Formula  Space group  Case  Method  Result
tetragonal lutetium orthoniobate  #141  -  PBEsol  lattice parameter along the a axis 7.136 Å; cell length c 6.560 Å; density 6.599 g/cm³; mean nearest-neighbour distance 1.903 Å; minimum atomic pair distance r_min 1.840 Å
tetragonal Ba2HfO4(001) slab  #139  13.6 Å slab  HSE06@PBE  ionization potential (IP) 4.9 eV